Calculated properties

We ran r²SCAN on RbNbWO6 [Imma] and found that its ΔEf is -2.60 eV/atom.
When Mn₂Fe₅Al [I4/mmm] is calculated with r²SCAN, the ΔEf is -0.04 eV/atom.
When FeRh₈Pt₂ [C2/m] is calculated with r²SCAN, the ΔEf is -0.06 eV/atom.
When SrAgSb2 [P4/nmm] is calculated with r2SCAN+rVV10, the ΔEf is -0.58 eV/atom.
When Y5BiSe5 [C2/m] is calculated with r2SCAN+rVV10, the ΔEf is -1.93 eV/atom.
We ran r2SCAN+rVV10 on Y₄SnAsTe₂ [P2/m] and found that its ΔEf is -1.53 eV/atom.
We ran r2SCAN+rVV10 on SbSe₆IF₆ [P2/c] and found that its ΔEf is -1.28 eV/atom.
When K₃Mn₂GeCl₉ [P3̄m1] is calculated with r2SCAN+U+rVV10, the ΔEf is -1.72 eV/atom.
When SrRh₂O₄ [I4₁] is calculated with r²SCAN, the ΔEf is -1.45 eV/atom.
We ran r²SCAN on Y₅AlS₄ [I4/m] and found that its ΔEf is -1.88 eV/atom.
We ran r²SCAN on K3Ta2AsS11 [Cc] and found that its ΔEf is -0.98 eV/atom.
We ran r²SCAN on BaPdCuGa [R3m] and found that its ΔEf is -0.48 eV/atom.